A pair made of substitutional In and a C interstitial defect (In_Si–C_i) in Si (charge -1, Cs symmetry, local vibrational mode: the 2nd highest of 3) was studied in DFT-r2SCAN, where its harmonic isotopic shift Δν relative to ¹²C on ¹³C labeling of the defect's C atom equals -22.7 cm-1 and its change in harmonic wavenumber when one silicon-28 atom 1.76 Å from the defect's carbon is replaced by silicon-30 equals -5.1 cm-1.